Computed values

At the r²SCAN+rVV10 level, an isolated Ir adatom on Al(111) shows a dTS(ad–Al), shortest, lowest-barrier hop of 2.31 Å, an adatom z coordinate at the saddle point of the easiest hop, with the clean surface's topmost atom at z = 0 of 1.57 Å and a magnitude of the adatom's Hirshfeld magnetic moment (spin only) at the easiest hop's transition state of 0.00 Bohr magnetons.